Simulation summary

Within HISS, a (010) slab of TiAs2-type HfSb2 (3.7 Å thin film) (remark: doubtful: it includes the strain energy of another functional's geometry) is found to have a surface energy of 0.83 J/m^2.
Within DFT-PBEsol, the (11-20) surface of YMnC2 (P63/mmc) (6.7 Å film) (remark: doubtful: the result may have an error that comes from the set-up or the analysis) is found to have a largest on-site spin moment of 2.085 μB.
Within PET-OMAD-S (machine-learned potential), ZnCdV2O7 (C2) is found to have a Voigt–Reuss–Hill shear modulus of 23.71 GPa, an aggregate Young's modulus Y (VRH) of 65.89 GPa, a highest phonon frequency at q = 0 for the cell used in the calculation of 897.1 cm^-1, a ν_VRH of 0.389, a longitudinal acoustic velocity (polycrystalline average) of 5.347 km s⁻¹ and a polycrystalline transverse sound velocity of 2.276 km s⁻¹.
A substitutional Pb impurity at the Al site (site 4 of 4) in ScHf2Al9 (P4/mmm) (1 of 36 replaced) was studied in MACE-MPA-0 (machine-learned potential), where its energy of substitution equals 1.57 eV.
Within DFT-PBEsol, Ca2AuO2Br (R-3m) is found to have an electron band mass of 0.52 mₑ.
Within MACE-MPA-0 (machine-learned potential), a substitutional Cu impurity at the Zn site in ordered Mg0.25Cd0.25Zn0.5S (I-42m) (1 of 8 replaced) is found to have an energy of substitution of 1.39 eV.
Within DFT-PBEsol, a (010) slab of La2YIn3Te6 (C2/m) (13.3 Å thin film) is found to have an E_vac − E_VBM of 3.52 eV.
A neutral C interstitial in VAu (P4/nmm) (32-atom supercell, referenced to the pure elements) was studied in r²SCAN+D3(BJ) (remark: doubtful: it includes the strain energy of another functional's geometry), where its E_f equals 2.94 eV.
ZrV2Ru3 (P4/mmm) was studied in SevenNet-0 (machine-learned potential), where its bulk elastic modulus equals 208 GPa.
ordered Cs1.5Na0.5LaRuO6 (P-4m2) was studied in SevenNet-l3i5 (machine-learned potential), where its V/N equals 16.7 A^3/atom.
Within HISS, a neutral Pd-on-Zr antisite in HfZr2Pd (P4/mmm) (32-atom cell) is found to have an average DOS within approximately ±0.4 eV of the Fermi level of 0.737 states/eV per atom.
The (100) surface of Ca2SnS4 (Pbam) (7.0 Å film) was studied in DFT-HSE06, where its computed lowest direct band-gap energy E_dir equals 2.042 eV.
Within GAM, a (100) slab of BaCdBiF (P4/nmm) (4.6 Å thin film) is found to have a computed lowest direct band-gap energy E_dir of 0.156 eV.
Within DFT-PBEsol, a neutral Al antisite on the Si site in CoAl6Si2 (P31m) (27-atom supercell, referenced to the pure elements) is found to have an E_f of 0.49 eV.
A (110) slab of Cs2ZrCl4Br2 (C2/m) (12.7 Å thin film) was studied in HSEsol, where its computed lowest direct band-gap energy E_dir equals 4.503 eV.
K2TlBr3 (Immm) was studied in MACE-MPA-0 (machine-learned potential), where its formation energy equals -1.60 eV atom⁻¹.